PBEsol gives C interstitial at the Σ5 (310)[001] symmetric tilt grain boundary in CsCl-type RhAl (one solute atom per 0.84 nm²) (remark: not checked against measurements) a Rice-Wang change in work of separation per solute atom, solute at its most stable site on either fracture surface (negative if embrittling) of -0.52 eV.